Calculated properties

With CCSD(T) with measured sublimation enthalpies and rev-vdW-DF2's formation energy of the solid, we obtain for the reaction 5 Ti(CH3)2Cp2(g) + 6 Si2Cl6(g) + 20 H2(g) → Ti5Si3(s) + 9 SiCl4(g) + 30 C2H4(g) an enthalpy of reaction at 298 K of 6.12 eV.

With optB88-vdW on rev-vdW-DF2 geometries, we obtain for an ordered monolayer of the phosphonic acid C10H6F17O3P (R-PO(OH)2 → RPO3H* + H*, R = 1H,1H,2H,2H-perfluorodecyl, H* on a surface anion) on uncovered (110) surface of TiO2 with the rutile structure (3.49 molecules per square nanometre, with 2 in the computational cell) (remark: not checked against measurements; sensitive to the slab's thickness) a grafting energy per molecule from the vapour onto the ungrafted surface (favourable when negative) of -3.33 eV.

With r²SCAN+rVV10, we obtain for the band of the bend of OH bonded to Al (mixed with the Al-O stretch of OH bonded to Al; the higher in wavenumber of 2 such; one mode per cell) at the reacting site after the step O-H* + MoO2Cl2 → O-MoO2Cl* + HCl on AlN(10-10) fully covered with Al–OH and N–H groups (one adsorbate per top-layer Al or N) (slab model with a cell area of 0.9 nm²) (remark: not checked against measurements; the product may have lower forms) an out-of-plane IR intensity per cell of 0.1 km/mol.

With rev-vdW-DF2//r²SCAN+rVV10, we obtain for the reaction O(g) → O(surface) on initially clean ZrN(100) after adsorption of 7.2 O atoms per nm² (in-plane supercell area: 0.84 nm2) (remark: not checked against measurements; a rebuilt layer, which a real surface needn't reach; the slab may be too thin) a ΔE_r averaged over coverage from 0 to this value of -7.07 eV.

With r2SCAN, we obtain for Mo transport along the Σ9 (221) symmetric [1-10]-tilt grain boundary in face-centered cubic Rh (remark: this method missed its lab check) a Q ∥ [1-10] (incl. any defect formation) of 2.50 eV, a Q ∥ [11-4] (incl. any defect formation) of 2.54 eV, a change in diffusion activation energy from bulk to boundary (direction of lowest activation energy) of -1.43 eV and an effective boundary activation energy with segregation, Q_gb + E_seg, minus the bulk activation energy (lowest-Q direction) of -1.60 eV.

Calculations on an O atom (bonded to 4 Zn; 3.79 Å from the defect) at an O vacancy holding two H (charge 0; as two H on metals; the missing O was bonded to 2 In and 2 Zn; nearest metals Zn at 2.1 Å, Zn at 2.1 Å, In at 2.2 Å, In at 2.8 Å and Zn at 3.2 Å) in amorphous In-Zn oxide (In:Zn = 1:5) with HSE06 on r²SCAN geometries (remark: such values missed their lab check; a learned potential made the glass) yield an oxygen-17 quadrupolar coupling C_Q of -1.78 MHz.

Calculations on wurtzite AlN with Mg on 6.25% of the cation sites and compensating vacancies on 2.08% of the N sites (stress-free, one quasi-random Al45Mg3N47 cell, uniform polarization reversal through the layered hexagonal structure) with HSE06 on r²SCAN+rVV10 geometries yield a calculated VBM–CBM gap (at the transition state) of 1.8 eV.

Calculations on α-Ga2O3 (R-3c) doped with Ti on 1.56% of the Ga sites (6.5×10²⁰ cm⁻³) (periodic neutral doping, host r2SCAN lattice, site symmetry 1, without spin-orbit coupling) with LAK on r²SCAN geometries (remark: not checked against measurements; another form is close in energy, and other methods may prefer it) yield a change in VBM energy due to doping, with the host atom cores as reference of -0.009 eV, an unfolded spectral weight of the valence band maximum of 99 %, a Ti contribution to the valence band maximum of 0.1 %, a minority-minus-majority spin splitting of the valence band maximum (VBM) of 0.001 eV, a ΔE_CBM (doped minus undoped, host cores aligned) of 0.051 eV and an unfolded spectral weight of the conduction band minimum of 98 %.

With transition-state theory on rev-vdW-DF2//r²SCAN+rVV10, we obtain for the reaction O-H* + (O)2Ti(OiPr)2* → (O)3Ti(OiPr)* + iPrOH (later ligand exchange; following O-H* + Ti(OiPr)4 → O-Ti(OiPr)3* + iPrOH and then O-H* + O-Ti(OiPr)3* → (O)2Ti(OiPr)2* + iPrOH; the grafted Ti is bonded to two O and one OH of the surface) on hydroxylated α-Al2O3(0001), with 15.3 bridging OH per nm² (computational cell spanning 1.37 nm^2) (remark: r2SCAN+rVV10 missed its lab check on barriers; the products lie above the transition state) a log10 k_forward in s⁻¹ out of the initial state at 100 °C of 9.6, a log10 k_forward in s⁻¹ out of the initial state at 200 °C of 10.3, a log10 k_forward in s⁻¹ out of the initial state at 300 °C of 10.7 and a log10 k_forward in s⁻¹ out of the initial state at 400 °C of 11.0.

With r²SCAN with half a core hole, we obtain for an O atom (neighbours Ga at 1.87 Å (which has 4 O), Ga at 1.88 Å (4 O), Ga at 1.92 Å (4 O); 2.9 Å from the defect) at an O vacancy (charge 0; the missing O was bonded to 1 In and 2 Ga; nearest metals Ga at 1.6 Å, In at 1.7 Å, Ga at 2.8 Å, Ga at 3.2 Å and Ga at 3.6 Å) in a-In–Ga–Zn–O with cation ratio In:Ga:Zn = 2:3:1 (broadened by 1 eV, energy scale aligned to the experimental peak of ZnO) (remark: such values missed their lab check; a learned potential made the glass; includes a lasting rearrangement of the glass) an O K-edge onset energy (σ = 0.25 Mb) of 533.30 eV, an O K-edge absorption centroid position in the 528–548 eV window of 538.98 eV, a position of the 1st of 2 absorption peaks at the O K edge of 535.9 eV and an E_peak (O K-edge XAS, 2nd of 2 peaks) of 537.8 eV.

With r²SCAN on HSE06 geometries, we obtain for a substitutional lithium atom in diamond (carbon) (charge +1, spin 1, about C3v symmetry, nucleus: C with 4 C at 1.52 to 1.56 Å and 1 Li at 2.06 Å, 1.52 Å from the atom with the most spin, mean of 3 alike) (remark: may be spin-contaminated; in a test radical the isotropic part was over 25% off the all-electron value) a carbon-13 contact hyperfine coupling of -6.28 MHz and an axial component b of the carbon-13 hyperfine tensor (A∥ = a + 2b) of 1.37 MHz.

With HISS, we obtain for an Sb-for-Ge substitution at the (Ge2O)≡Ge• dangling-bond site near GeO2 on Ge(001) (z = 0.8 Å into Ge, with z = 0 at interface 1) (remark: one site in one model; one charge is only metastable; the same calculation in HSE06 missed its lab check) a +1/0 trap level above the germanium valence band edge of -1.27 eV.

With r2SCAN, we obtain for PtAl2 (Fm-3m) (fluorite-type structure, in compression along [110], other stresses relaxed) (remark: past the first instability in r2SCAN) a compressive true stress σ_true at 6% compressive strain of 3.96 GPa, a compressive true stress σ_true at 7% compressive strain of 4.06 GPa, a compressive true stress σ_true at 7.5% compressive strain of 3.96 GPa and a compressive true stress σ_true at 8% compressive strain of 3.78 GPa.

Calculations on sulfur on the oxygen site in hafnium zirconate (HfZrO4) (Pc, No. 7) (O site, CN = 2 Hf + 1 Zr, ⟨d⟩ = 2.11 Å, M = 1 μB (q = +3) and 0 μB (q = +2), metastable geometry for q = +3) with HSE06 (remark: one charge is never the lowest (negative U); the host also self-traps holes; such energies were too low in their lab check) yield a Franck-Condon photoionization energy for hole release from charge +3 of 1.79 eV.

With PBEsol on rescaled r²SCAN geometries, we obtain for a free-standing 1.28 nm thick (100) film of NiSi (Pnma) (20 atomic layers, both faces Si-terminated and cut 0.87 Å above the next Ni layer, with 5.4 O atoms/nm² adsorbed in an ordered layer on the top face, 300 K, current along [001]) (remark: not checked against measurements) a width-normalized ballistic conductance of 5.17 G₀/nm, a conductance per unit cross-section in the ballistic limit of 0.314 ×10¹⁵ S/m², a ratio of ballistic conductance per cross-sectional area to that of the bulk of 0.614, a fraction of bulk conductivity at the same constant scattering time of 0.325 and a ballistic conductance normalised by that of the bare film for the same transport direction of 0.811.

With PBEsol on HSE06 geometries, we obtain for lanthanum on the zirconium site paired with hafnium on the zirconium site in monoclinic zirconium oxide (charge 0, spin 1/2, about C1 symmetry, nucleus: Hf with 7 O at 2.02 to 2.50 Å, part of the defect, 2.04 Å from the atom with the most spin) (remark: a lower, rearranged state exists) a spin density integrated over the atom's Voronoi cell of -0.009 electrons.